VP4 (C2/c) by HSE06 => N(E) within ~0.2 eV of EF 0.302 states/eV per atom